First-principles data

CuInSSe (Pmm2) | DFT (PBEsol) | lowest zone-center optical phonon frequency (negative if imaginary) 53.01 cm⁻¹
pyrite-type ruthenium ditelluride | PET-OMat-S (machine-learned potential) | lowest zone-center optical phonon frequency (negative if imaginary) 92.20 cm⁻¹
InLiO (P4/mmm), +1.5% biaxial strain in the (001) plane, other dimensions held | DFT (r2SCAN) | lowest zone-center optical phonon frequency (negative if imaginary) 80.37 cm⁻¹
HfMoN2 (P-6m2) | DFT (r2SCAN) | lowest zone-center optical phonon frequency (negative if imaginary) 97.79 cm⁻¹
B3NP2 (P3m1) | PET-MAD-S 1.6 (machine-learned potential) | lowest zone-center optical phonon frequency (negative if imaginary) 211.1 cm⁻¹
KInCu2O4 (Amm2) | SevenNet-0 (machine-learned potential) | lowest zone-center optical phonon frequency (negative if imaginary) -230.8 cm⁻¹
RuIrCuNi (P4mm) | SevenNet-l3i5 (machine-learned potential) | lowest zone-center optical phonon frequency (negative if imaginary) 103.0 cm⁻¹
CdZn2O3 (I-4m2) | DFT (PBEsol) | lowest zone-center optical phonon frequency (negative if imaginary) 73.56 cm⁻¹
WSiC2 (P3m1) | DFT (r2SCAN) | lowest zone-center optical phonon frequency (negative if imaginary) 159.2 cm⁻¹
NiAgCu2 (R-3m) | MACE-MPA-0 (machine-learned potential) | lowest zone-center optical phonon frequency (negative if imaginary) 62.13 cm⁻¹
MgSc2C2 (P-6m2), -0.5% biaxial strain in the (0001) plane | DFT (PBE) | lowest zone-center optical phonon frequency (negative if imaginary) 102.6 cm⁻¹
K2RbBiI6 (Fm-3m) | DFT (PBEsol) | lowest zone-center optical phonon frequency (negative if imaginary) -54.51 cm⁻¹
Hf2SSe3, 2D slab, +3% biaxial strain in its plane | CHGNet 0.3.0 (machine-learned potential) | lowest zone-center optical phonon frequency (negative if imaginary) 21.20 cm⁻¹
barium disulfide (BaS2) (I4/mmm) | DFT (r2SCAN) | lowest zone-center optical phonon frequency (negative if imaginary) 65.44 cm⁻¹
chalcopyrite ZnSiAs2 (I-42d) | DFT (PBEsol) | lowest zone-center optical phonon frequency (negative if imaginary) 71.77 cm⁻¹
molybdenum disulphide (MoS2), 2D slab, +1.6% uniaxial strain in its plane, at right angles to a shortest lattice vector | PET-OMAD-S (machine-learned potential) | lowest zone-center optical phonon frequency (negative if imaginary) 261.9 cm⁻¹